Calculated properties

| compound | space group | functional | θ_D from the mean sound velocity [K] |
|---|---|---|---|
| Ge4Te3Se | R3m | PBEsol | 244.8 |